Simulation summary

Q: What does rev-vdW-DF2 give for the reaction RhCl(CO)* → RhCl* + CO* on the Al/Rh termination of RhAl(110) precovered by Cl at 4.0 per nm² (1.01 nm² cell) (remark: the barrier may be too high, as the path starts above the reactants' lowest state)?
A: The Rh-C bond length in the transition state (breaking bond) is 2.41 Å, the rigid-slab imaginary frequency at the first-order saddle point, given as a positive number is 166 cm^-1, the net atomic Bader charges summed over the adsorbate in the transition state is -1.38 e and the change in forward activation energy on including zero-point energy is -0.03 eV.

Task: estimate the rev-vdW-DF2 result for RhH(CO)₄ on the (111) surface of rhodium precovered with 10.2 oxygen atoms per nm² (1.57 nm² cell) (remark: it may split as it lands).
Answer: shortest Rh(adsorbate)–Rh(surface) bond length 2.79 Å, shortest C–Rh bond length between adsorbate and surface 1.94 Å, shortest H–Rh bond length between adsorbate and surface 1.72 Å, d_max(Rh-C) within the adsorbate 2.19 Å, d_max(C-O) within the adsorbate 1.17 Å and d(Rh–H) in the adsorbate 1.76 Å